Simulation summary

PET-MAD-S 1.6 (machine-learned potential) run on Nb3V (Fm-3m), (110) surface, 6.8 Å film finished: surface formation energy = 2.3 J/m2
r2SCAN run on Cr₃W₄CN₆ (P3m1, trigonal) finished: density of states within about 0.4 eV of the Fermi energy = 0.654 states/eV per atom, G_VRH = 203.9 GPa, E_Hill = 517.9 GPa, elastic stiffness constant C11 = 682.6 GPa, elastic stiffness constant C12 = 184.7 GPa, elastic stiffness constant C13 = 206.8 GPa
HSE06 run on ordered Ta₀.₇₅Nb₀.₂₅Au₂ (Immm, orthorhombic) finished: theoretical energy band gap = 0.0 eV
rev-vdW-DF2 run on Ba2Au4In3Sb (C222), Ga substituting for In (5-fold site), 1 in 9 finished: density of states within about 0.4 eV of the Fermi energy = 0.515 states/eV per atom
HSE06 run on Sr₄ZnIn₃ (P4/mmm, tetragonal), (110)-oriented surface, 13.9 Å film finished: theoretical energy band gap = 0.0 eV
HSE06 run on YVO₃ (Pnma, orthorhombic), (100)-oriented surface, 8.4 Å film finished: largest local spin magnetic moment μ_spin = 1.618 μB
HSE06 run on MgCuSb (P63mc), (10-10) surface, 15.0 Å film (remark: doubtful: it includes the strain energy of another functional's geometry) finished: surface formation energy = 0.9 J/m2
r2SCAN+rVV10 run on La₄Ga₂Al (R-3m, rhombohedral), substitutional Cu on the Ga site, 1 in 8 finished: density of states within about 0.4 eV of the Fermi energy = 0.856 states/eV per atom
HSE06 run on Ca₄LaSe₅, (001)-cut slab, about 15 Å thick ({100} on the underlying cubic axes), with Sr for the outermost Ca finished: theoretical energy band gap = 0.0 eV
HSE06 run on Y₃Zn (Cmmm, orthorhombic) finished: Debye temperature from elastic constants = 270.8 K
PBEsol run on MgMnCu₂S₄ (I-42m, tetragonal) (remark: without LO-TO splitting) finished: highest phonon wavenumber at q = 0 (without LO–TO splitting) = 375 cm⁻¹
r2SCAN+rVV10 run on thortveitite-type dimanganese diphosphate, substitutional Bi on the Mn site, 1 in 8 (remark: not the ground state) finished: theoretical widest DOS gap near the Fermi level EF = 1.236 eV, theoretical electronic gap between occupied and empty levels = 1.236 eV
PBEsol run on NiGeO₃ (R-3, rhombohedral), (11-20)-oriented surface, 4.9 Å film finished: ionisation energy = 6.1 eV
HSE06 run on Ba₂CdWO₆ (I4/m, tetragonal), substitutional Sr on the Ba site, 1 in 6 finished: length of lattice vector a = 5.865 angstrom, unit-cell parameter c = 8.419 angstrom, average distance from the dopant site to its 12 nearest neighbors = 2.937 angstrom, change in average atomic volume = -0.975 %
r2SCAN+rVV10 run on FeCoAl2 (Pmma) finished: density of states within about 0.4 eV of the Fermi energy = 0.586 states/eV per atom, spin polarization near the Fermi level = -60.00 %, largest local spin magnetic moment μ_spin = 0.834 μB
PET-OMat-S (machine-learned potential) run on Hf₃TaS₄Se₄ (Cm, monoclinic), neutral vacancy on the Se sublattice (site 4 of 4), 24-atom cell, from the pure elements (remark: doubtful: it includes the strain energy of another functional's geometry) finished: defect formation enthalpy ΔHf = 3.1 eV
HSEsol run on Ca₃AuAl₃Ge₂ (P31m, trigonal), neutral Ge antisite on the Al site, 27-atom cell finished: density of states within about 0.4 eV of the Fermi energy = 0.182 states/eV per atom
HISS run on SrCo₂Ga₂ (P4/nmm, tetragonal) finished: density of states within about 0.2 eV of the Fermi energy = 0.456 states/eV per atom
vdW-DF3-opt1 run on VPt₁₂Au₃ (P4/mmm, tetragonal), neutral vacancy on the Pt sublattice (site 2 of 5), 32-atom cell, from the pure elements (remark: doubtful: it includes the strain energy of another functional's geometry) finished: defect formation enthalpy ΔHf = 0.9 eV
r2SCAN run on cubic double perovskite strontium aluminum tantalate, substitutional H on the O site, 1 in 24 finished: theoretical widest DOS gap near the Fermi level EF = 3.835 eV, theoretical electronic gap between occupied and empty levels = 0.000 eV
HSE06 run on delafossite PtCoO₂, substitutional W on the Pt site, 1 in 7 (remark: doubtful: differences from other cells or methods may come from unequal k-meshes, smearings or other settings) finished: largest local spin magnetic moment μ_spin = 1.200 μB
HSE06 run on AgNCO (R-3) finished: theoretical widest DOS gap near the Fermi level EF = 4.227 eV, theoretical electronic gap between occupied and empty levels = 4.227 eV
LDA run on Rb3OI (P63/mmc), (11-20) surface, 11.6 Å film finished: electron affinity χ = 1.6 eV
PBEsol run on ZrAg₅ (P4/mmm, tetragonal) finished: min. optical phonon freq. at Γ (imag. as negative) = 66.14 cm⁻¹